Computed values

Ti4AuAlC2 (P-6m2) / DFT-r2SCAN / DOS at EF with SOC: 0.68 per eV per atom
PdAu2Bi (P4/mmm) / DFT-r2SCAN / DOS at EF with SOC: 0.39 per eV per atom
Y4BiSe3 (Cmmm) / r2SCAN+rVV10 / DOS at EF with SOC: 0.41 per eV per atom
Pd8ZnSb2 (C2/m) / DFT-r2SCAN / DOS at EF with SOC: 0.42 per eV per atom
GdU4N4S5 (I4/mmm) / DFT-r2SCAN / DOS at EF with SOC: 0.79 per eV per atom
TaNi2Cu (I4/mmm) / DFT-r2SCAN / DOS at EF with SOC: 0.56 per eV per atom / spin-orbit-corrected cohesive energy E_coh: 5.33 eV per atom
UMn4P2 (P42/mnm) / DFT-r2SCAN / DOS at EF with SOC: 0.74 per eV per atom
Ca2IrPt3Si4 (P-4m2) / DFT-r2SCAN / DOS at EF with SOC: 0.30 per eV per atom / spin-orbit-corrected cohesive energy E_coh: 5.47 eV per atom
FeAgSn4 (I4/mcm) / DFT-r2SCAN / DOS at EF with SOC: 0.30 per eV per atom
SrIrPdSi2 (I-4m2) / DFT-r2SCAN / DOS at EF with SOC: 0.56 per eV per atom
SrCa2PdPt8 (R-3m) / DFT-r2SCAN / DOS at EF with SOC: 0.60 per eV per atom
CrOsO4 (Cmmm) / r2SCAN+U / DOS at EF with SOC: 0.29 per eV per atom
HfAu6Zn6 (P6/mmm) / DFT-r2SCAN / DOS at EF with SOC: 0.19 per eV per atom
YHf3Ru4 (R-3m) / DFT-r2SCAN / DOS at EF with SOC: 0.24 per eV per atom / spin-orbit-corrected cohesive energy E_coh: 6.55 eV per atom
YScSbTe (R3m) / r2SCAN+rVV10 / DOS at EF with SOC: 0.50 per eV per atom
HfAg5 (C2/m) / DFT-r2SCAN / DOS at EF with SOC: 0.46 per eV per atom
Pt12ZnGa3 (P4/mmm) / DFT-r2SCAN / DOS at EF with SOC: 0.74 per eV per atom
BaPtSi2 (R-3m) / DFT-r2SCAN / DOS at EF with SOC: 0.33 per eV per atom
VFe3Pt12 (P4/mmm) / DFT-r2SCAN / DOS at EF with SOC: 0.72 per eV per atom / spin-orbit-corrected cohesive energy E_coh: 5.36 eV per atom
Pd2PtAs (Cmcm) / DFT-r2SCAN / DOS at EF with SOC: 0.37 per eV per atom
Ta4Rh5Ga (Pmmm) / DFT-r2SCAN / DOS at EF with SOC: 0.69 per eV per atom
Ca2Zn5Sn (Cmcm) / DFT-r2SCAN / DOS at EF with SOC: 0.49 per eV per atom
Sr3Ga2Sn2 (Immm) / DFT-r2SCAN / DOS at EF with SOC: 0.27 per eV per atom
Ta2Nb3Ru3 (R3m) / DFT-r2SCAN / DOS at EF with SOC: 0.37 per eV per atom / spin-orbit-corrected cohesive energy E_coh: 6.89 eV per atom